RbUOS2 (P21/m) by r2SCAN+rVV10 => mean electron mass 32.00 m_e
Ba2Au2In (P4/mbm) by DFT (r2SCAN) => colour CIELAB (L*) 73, colour CIELAB (a*) -1, colour CIELAB (b*) 2, colour CIELAB (C*) 2
Cs2Ge2S5 (C2/c) by r2SCAN+rVV10 => elastic constant (C46) 0.9 GPa
C7H10Cl3NO4 (P31) by r2SCAN+rVV10 => energy of formation -0.50 eV/atom
URb2S2Cl4 (C2/m) by r2SCAN+rVV10 => energy above hull 114 meV/atom, cohesive energy 3.98 eV/atom, density 3.95 g/cm³, formation energy with spin-orbit coupling -1.876 eV/atom
InScZnTe3 (Cmcm) by r2SCAN+rVV10 => distance to the next valence band 0.38 eV
ScCu2Te3 (C2/m) by r2SCAN+rVV10 => states at the Fermi level per eV per atom of its element (Cu 3d) 0.23, states at the Fermi level per eV per atom of its element (Sc 3d) 0.25, states at the Fermi level per eV per atom of its element (Te 5s) 0.008, states at the Fermi level per eV per atom of its element (Te 5p) 0.48
Al16Pt7Hf6 (Fm-3m) by DFT (r2SCAN) => electrons per atom (filled shells, Hf 5d) 3.2, band centre from the Fermi level (filled shells, Hf 5d) -2.04 eV, electrons per atom (filled shells, Pt 5d) 9.0, band centre from the Fermi level (filled shells, Pt 5d) -4.85 eV, electrons per atom (filled shells, Al 3p) 2.3, band centre from the Fermi level (filled shells, Al 3p) -4.31 eV